DFT results

When N on the O site in TeOF2 (space group Pca2_1) (N doping level: 25%) is calculated with rVV10, the lattice parameter along the a axis is 5.825 angstrom, the unit-cell edge length b is 7.784 angstrom, the lattice constant c is 5.615 angstrom, the average distance from the dopant site to its nearest neighbor is 2.032 angstrom and the relative change in volume per atom is -2.156 %. When Mg3Y3AgZn2 (space group P-62m) is calculated with HSE06, the density of states N(E) averaged over approximately E_F ± 0.2 eV is 0.577 states/eV per atom. We ran HSE12s on CuAu2Sc3 (110) (space group P4/mmm) (9.4 Å thick layer) and found that its electron work function is 3.7 eV. When the neutral H interstitial in ZrBaSiO5 (space group C2/c) (calculated in a cell of 32 atoms) is calculated with DD-RSH-CAM, the computed widest DOS gap near the Fermi level E_F is 5.261 eV, the computed E_LUMO − E_HOMO is 5.261 eV and the net spin magnetic moment per cell is 1 μB. We ran PET-OMat-S (machine-learned potential) on PtNi2 (space group C2/m) and found that its volume is 13 A^3/atom. When SiO2 (amorphous) is measured, the ionisation energy is 9.4 eV. When the (100) surface plane of stishovite (SiO2) (space group P4_2/mnm) (6.3 Å thick layer) is calculated with LDA, the valence band maximum below the vacuum level is 9.0 eV. When Re2Mo2S5Te2Se (space group Pm) is calculated with HSE06+D3(BJ), the density of states N(E) averaged over approximately E_F ± 0.4 eV is 0.284 states/eV per atom and the energy relative to the composition-weighted average of Mo2Re2S5Te3 and Mo2Re2S5Se3 in their Pm forms is -7.101 meV per atom. We ran PBEsol on InTa2Se2S2 (space group Imm2) and found that its θ_D from elastic constants is 238.6 K. We ran r2SCAN+rVV10 on Cu on the Co site (site 1 of 2) in Co3B2O6 (space group Pnnm) (on 1 of 12 sublattice sites) (remark: not the ground state) and found that its net spin magnetic moment per cell is 34 μB and its largest on-site spin moment is 2.670 μB. We ran PBEsol on Cu2SiSe4 (space group I-42m) and found that its computed band gap E_g is 0.0 eV. When Al5Co4Si (010) (space group C2/m) (7.9 Å thick layer) is calculated with r2SCAN-L (remark: doubtful: it includes the strain energy of another functional's geometry), the surface energy is 1.8 J m-2. When the (001) surface of K4InBr5 (space group I4/m) (9.8 Å film) is calculated with PBEsol, the valence band maximum below the vacuum level is 4.9 eV.